hybrid DFT (HSE06) run on AlAs, Co interstitial (remark: a lower state may be missing; less sure for a partly filled d or f shell; this method missed its lab check) finished: (+/0) defect level above the top of the valence band = 2.05 eV, (+/0) defect level below the bottom of the conduction band = 0.04 eV
HSE06-D3(BJ)//r²SCAN+rVV10 run on a-SiO2 with a surface OH coverage of 4.1 per nm², reaction O-H* + AlCl3 → O-AlCl2* + HCl, 1.45 nm² of surface per supercell (remark: r2SCAN+rVV10 missed its lab check on barriers; one patch of a glass that a learned potential made; the adsorbed and transition states count from slightly different forms of the surface; the slab has a lower form) finished: Ea from the adsorbed state = 0.77 eV
LAK on r²SCAN geometries run on amorphous In-Ga-Zn oxide (In:Ga:Zn = 10:1:1), In atom (bonded to 4 O at 2.01 to 2.10 Å), defect-free, quenched sample 4 (remark: such values missed their lab check, which had only other elements; a learned potential made the glass) finished: indium-115 quadrupolar coupling C_Q = 329 MHz
HSE06-D3(BJ)//r²SCAN+rVV10 run on slab of Si(110) whose top-layer atoms are each capped with one H, etch step (*Si)(*SiH)SiF2 → the surface without it + SiF2(g) (SiF2 leaving; once the site has reacted with 1 HF), simulation box with 1.25 nm² in-plane area (remark: its k-points omit Γ, so the gap may be too wide) finished: computed Eg of the thin slab before reaction, surface states included = 2.49 eV, vacuum-aligned HOMO level of the starting slab = -5.75 eV, lowest unoccupied orbital energy of the initial slab on the absolute vacuum scale = -3.26 eV, computed thin-slab bandgap (transition state, surface states included) = 1.57 eV, computed Eg (thin slab with surface states, after the step, any gaseous product desorbed) = 2.29 eV, vacuum-aligned highest occupied level of the product slab, free of gaseous products = -5.56 eV
PBEsol on r²SCAN geometries run on a-SiOC with 9% C and no H, with a single Mo interstitial, net charge 0, mean of per-cell minimum-energy sites (remark: not checked against measurements; the glass is a bond-switching model) finished: solution energy relative to bulk Mo = 4.51 eV, E_sol (ref. free Mo atom) = -2.61 eV
r²SCAN on HSE06 geometries run on bixbyite In2O3 [Ia-3, No. 206], Ge dopant on an In site adjacent to a N dopant on an O site, charge +1, spin 1/2, on the In site with 6 O at a mean 2.18 Å, about C1 symmetry, nucleus: O with 4 In at 2.14 to 2.23 Å, 2.85 Å from the atom with the most spin (remark: this charge is never the stable one) finished: nuclear quadrupole coupling constant of ¹⁷O = 1.01 MHz, atomic spin population (Voronoi partitioning) = 0.045 electrons
LAK on r²SCAN geometries run on low-density a-InGaZnO4 (ρ = 5.53 g/cm³), O atom (bonded to 1 In and 2 Ga; 3.13 Å from the defect) at an O vacancy (charge 0; the missing O was bonded to 4 In; nearest metals In at 2.0 Å, In at 2.1 Å, In at 2.5 Å, In at 2.5 Å and Ga at 3.5 Å) (remark: such values missed their lab check; a learned potential made the glass) finished: C_Q (e²qQ/h) of ¹⁷O = 5.64 MHz
r²SCAN + dilute-defect thermodynamics with r²SCAN vibrations run on Mo3Al [Pm-3n, No. 223], interstitial Al, Al–Mo split dumbbell centred on a Mo lattice site, aligned close to ⟨011⟩ (remark: not checked against measurements) finished: log₁₀ of the thermal-equilibrium defect concentration per lattice site at 400 °C at exact stoichiometry = -48.3, lg cd at thermal equilibrium, 400 °C, +0.2 at.% Al off stoichiometry, cd per lattice site = -43.3, lg cd at thermal equilibrium, 400 °C, +0.2 at.% Mo off stoichiometry, cd per lattice site = -53.3
HISS run on V_O near the a-Hf0.5Zr0.5O2/a-SiO2 interface, 0.3 Å into the amorphous Hf0.5Zr0.5O2 from interface 1, total charge +1, reaction: H in the O vacancy → the vacancy + H on a nearby anion (remark: one path at one site in one model; an end point may not be fully relaxed; not checked against measurements) finished: ETS − EIS = 2.32 eV
r²SCAN+rVV10 run on clean Mo(110), reaction MoO2Cl2 → MoO2Cl* + Cl* at a full inhibitor layer of trimethoxy(propyl)silane (bound by Si(nPr)(OMe)3 → SiC5H13O2* + CH2O* + ½ H2; 2.0 per nm²), less one molecule per cell,, 1.54 nm² of surface per supercell (remark: an unconfirmed saddle) finished: shorter of the two Mo-Cl distances involved in the reaction at the transition state = 2.64 angstrom, longer forming-or-breaking Mo-Cl distance at the TS = 3.04 angstrom, Mo–Mo distance at the reaction center in the transition-state structure = 2.91 angstrom
optB88-vdW//rev-vdW-DF2 run on CH2C(CH)CH2 + O → CH2C(C)CH2 + OH reaction with all species adsorbed on Ru(10-11) (remark: not checked against measurements) finished: energy change of the surface reaction, each species adsorbed on its own = 0.09 eV
scalar-relativistic r²SCAN run on helium–platinum neutral-atom pair in isolation, lowest state identified, spin-unrestricted SCF finished: S² expectation value at an internuclear distance of 0.35 Å = 0.00, S² expectation value at an internuclear distance of 0.4 Å = 0.00, S² expectation value at an internuclear distance of 0.45 Å = 0.00, S² expectation value at an internuclear distance of 0.5 Å = 0.00, S² expectation value at an internuclear distance of 0.6 Å = 0.00, S² expectation value at an internuclear distance of 0.7 Å = 0.00
rev-vdW-DF2 run on AlHF on Ir(111) (remark: a bond is so stretched that an adsorbate may be little more than its pieces) finished: net atoms-in-molecules (AIM) charge of the adsorbate = 1.19 e, ΔΦ_ads at an area of 1.03 nm² per adsorbate = 0.26 eV, highest harmonic wavenumber of the adsorbate = 2028 cm^-1
hybrid DFT (HSE06) run on InP, Cr dopant on an In site (remark: this method missed its lab check on levels) finished: emission bandwidth at 300 K for hole capture by a center of charge -1 = 0.23 eV
r²SCAN+rVV10 run on TiB2(0001)/w-GaN(0001)/TiB2(0001) junction in short circuit with Ti termination of both electrodes, 8-cation-layer film, TiB2 electrodes (AlB2 structure) strained to the film's lattice, monodomain, sharp interfaces (remark: the same calculation in HSE06 missed its lab check; the electrode is strained by up to 5.2%; carriers spilled into the film in r2SCAN+rVV10, so barriers and fields reflect a pinned band edge, not the interface; in GaN, electron barriers came out too high and hole barriers too low) finished: φBn at the interface where P points from the electrode into the film = -0.09 eV, Φn (P pointing toward the interface) = 0.98 eV, hole barrier height for polarization directed away from the interface = 2.40 eV, hole barrier Φh at the interface with positive bound polarization charge = 1.32 eV
r²SCAN with HSE06 band edges run on o-HfO2 [Pca21, No. 29], Li dopant on a Hf site (remark: a charge may not be stable; the host's gap may be too narrow; the carriers probably lie mostly on the host's atoms) finished: (+/0) defect level above the top of the valence band = 0.82 eV, (+/0) defect level below the bottom of the conduction band = 5.27 eV, (0/−) defect level above the top of the valence band = 0.98 eV, (0/−) defect level below the bottom of the conduction band = 5.10 eV
HISS run on regular Al-O bond near the interface of Al2O3 on Ga-terminated GaAs(001), 1.2 Å into the amorphous Al2O3 from interface 1, the upper cation-terminated (001) face of GaAs against Al2O3, total charge 0, reaction: Al-O + HF → Al-F + H-O (remark: one path at one site in one model; the bonds that change differ from those named; may include a change elsewhere in the stack; the start is hardly a minimum; not checked against measurements) finished: ETS − EIS = 0.02 eV, energy difference between final and initial states, E_f − Ei = -1.76 eV
RPBE//rev-vdW-DF2 run on Rh(acac)(CO)2 adsorbed on Rh(111) precovered with 10.2 O per nm², 1.57 nm² cell, acac: acetylacetonate (remark: the same calculation in rev-vdW-DF2 missed its lab check on clean surfaces; it binds differently on the clean surface) finished: weakening of adsorption relative to the clean surface (positive if weaker) = 1.25 eV
DFT (r2SCAN) run on CdS [P63mc, No. 186], single S vacancy at the (0001) deformation fault (I2), q = 0 (remark: not checked against measurements) finished: ΔE_seg (site adjacent to the fault plane, nearest position, negative = segregation favored) = 0.019 eV, E_seg at the most stable site near the fault, negative for binding = -0.002 eV
r²SCAN+rVV10 run on NiAl(110)-supported Cu_6 cluster (bare support), most favorable lying-down configuration finished: closest Cu···Cu contact within the cluster = 2.40 angstrom, d_min to surface Ni = 2.31 angstrom, net Bader charge of the cluster = -1.72 e, cluster-projected net spin moment, Hirshfeld scheme = 0.0 μ_B, cluster adhesion energy referenced to the unrelaxed gas-phase cluster in its supported shape (positive means bound) = 10.70 eV
B2GP-PLYP-D3(BJ)//ωB97X-D3(BJ) run on gas-phase dissociative ionization e⁻ + GaMe(OH) → GaMe + OH⁺ + 2 e⁻ (remark: not checked against measurements) finished: 0 K thermochemical limit for the reaction = 15.87 eV
PBE0-D3(BJ)//ωB97X-D3(BJ) run on dissociative electron capture by gaseous SeO2Cl to give SeO2⁻ and atomic chlorine (remark: not checked against measurements) finished: 0 K thermochemical limit for the reaction = -1.13 eV
B2GP-PLYP-D3(BJ)//ωB97X-D3(BJ) run on the gas-phase ion-pair formation e⁻ + Mo(NtBu)2(NMe2)2 → Mo(NtBu)(NMe2)2⁻ + NtBu⁺ (rearranged) + e⁻ (remark: not checked against measurements; the double hybrid and the other functionals disagree) finished: 0 K thermochemical limit for the reaction = 10.90 eV
rev-vdW-DF2 run on atomic I adsorbed on Al-terminated γ-TiAl(110) finished: minimum bond length from adsorbed-species iodine to surface aluminum = 2.80 angstrom